When MgO2H2(0001)/CdTe(110) is calculated with r2SCAN+rVV10, the work of interfacial separation is 0.176 J/m^2, the shortest distance across the interface is 2.76 Å and the interfacial dipole is -0.176 eV.